At the r²SCAN level, 2H-silver gallium oxide in #194 shows a magnetization M of 0.00 μB per atom.
According to r²SCAN, BeMnY in #194 has a magnetization M of 1.29 μB per atom.